DFT results

## C7H12ClNO6 (P-1)
r2SCAN+rVV10 results
conduction-band density-of-states effective mass: 4.4 m₀
effective density of states at the conduction band edge at 300 K: 2.3e+20 cm⁻³
energy separation between the two lowest conduction bands: 0.28 eV
mh*: 17 m₀
mdh*: 10 m₀
effective density of states for holes at T = 300 K: 8.5e+20 cm⁻³

## π-thulium orthoborate
DFT-r2SCAN results
conduction-band density-of-states effective mass: 2.1 m₀
effective density of states at the conduction band edge at 300 K: 7.4e+19 cm⁻³
energy separation between the two lowest conduction bands: 0.17 eV
mh*: 3.4 m₀
mdh*: 7.4 m₀
effective density of states for holes at T = 300 K: 5.1e+20 cm⁻³